Computed values

Task: estimate the HISS result for a film, in (10-11) orientation, of YSi2 (yttrium disilicide) (about 8 Å thick, with Ga for the outermost Si).
Answer: average DOS within approximately ±0.2 eV of the Fermi level 0.330 states/eV per atom

Q: What does r2SCAN give for a neutral Ca self-interstitial in Ca2Zn7Al in P-4m2, No. 115 (30-atom cell)?
A: The maximum host-atom displacement is 1.821 Å.

Q: What does HSE06 give for a CsMnBiCl6(11-20) slab in P312, No. 149 (3.4 Å film)?
A: The maximum local spin moment is 4.452 μ_B.

Q: What does PBEsol+DMFT give for the (110) surface of RhNi4 in I4/m (7.9 Å film)?
A: The maximum PM-phase persistent d-shell moment is 0.610 μ_B, the max. instantaneous d moment is 1.222 μ_B and the quasi-particle mass in units of the bare band mass is 2.201.

Task: estimate the r2SCAN+D3(BJ) result for Sc6Se5S in C2/m.
Answer: average DOS within approximately ±0.4 eV of the Fermi level 0.325 states/eV per atom

Task: estimate the HSE06 result for a Ta3Al(001) slab in Cmcm, No. 63 (9.3 Å film).
Answer: WF 4.94 eV

Q: What does LDA give for Sb substituting for Pb (site 2 of 3) in ordered PbS0.75Te0.25 in Cm, No. 8 (5% Sb)?
A: The computed largest energy gap near the Fermi level is 0.233 eV and the computed highest occupied to lowest unoccupied eigenvalue gap is 0.000 eV.

Q: What does HSE06 give for Hf substituting for Y in double perovskite Ba2YSbO6 (1 in 4)?
A: The computed largest energy gap near the Fermi level is 4.738 eV and the computed highest occupied to lowest unoccupied eigenvalue gap is 0.000 eV.